First-principles data

formula & symmetry & functional & energy relative to the Pmmn phase [meV per atom] \\
\hline
PtCu & Pm-3m & MEAM (force field) & 139.7 \\